crystal; symmetry; case; theory; remark; result
Ba4O3; P-43m; Ca atom occupying a Ba lattice site, 1 out of 16; HISS; -; "calculated widest gap near the Fermi level 2.273 eV; calculated gap between filled and empty levels 0.437 eV"
W2BiAgO8; C2/m; neutral vacancy on the O sublattice (site 2 of 5), 24-atom cell, chemical potentials of the pure elements; r2SCAN meta-GGA; -; formation energy 4.40 eV
GaRh4Ir2Mo; P4/mmm; -; DFT (PBEsol); -; volume 13.8 Å³/atom
CuMgSb (10-10) surface; P63mc; 7.5 Å thick film; r2SCAN meta-GGA; -; density of states within about 0.2 eV of the Fermi level 0.182 states/eV per atom
Fe2Ge (110) surface; I4/mmm; 10.8 Å thick film; HISS; doubtful: the cells may be in different spin or electronic states, so their differences needn't come from the stated change; magnetic moment 1.99 μB/atom
Sn5AuSb4 (100) surface; I4/mmm; 4.2 Å thick film; DFT (PBEsol); doubtful; density of states within about 0.2 eV of the Fermi level 0.571 states/eV per atom
Sn6Co4VMn; Immm; -; rMS-RPBEl; -; "density of states within about 0.4 eV of the Fermi level 0.636 states/eV per atom; spin polarisation near the Fermi level -17.23 %; largest spin moment on one atom 3.402 μB"
Pt3MnSr2Si4; P-4m2; Ga atom occupying a Si lattice site (site 3 of 3), doped with 12.5% gallium; PBEsol+DMFT; -; "largest lasting moment of a d shell in the paramagnet 2.691 μB; largest instantaneous moment of a d shell 3.084 μB"
L12 Fe3Ge; -; Re atom occupying a Fe lattice site, doped with 4.17% rhenium; HISS; -; "density of states within about 0.4 eV of the Fermi level 0.314 states/eV per atom; spin polarisation near the Fermi level -8.07 %; net spin moment of the cell 67.8 μB; largest spin moment on one atom 3.186 μB"
Au2PdLa3Mg3; P-62m; -; HSE06 hybrid DFT; doubtful: it includes the strain energy of another functional's geometry; formation energy -0.70 eV/atom
Cu2PdPt; -; film, in (110) orientation,, t ≈ 8 Å, outermost Cu atoms replaced with Mg; DFT-LDA; -; work function 4.06 eV
BiSb5Se9; P31m; -; N12; doubtful: the gap is so narrow that the bands may be inverted; hole mass (harmonic mean over directions) 0.675 m_e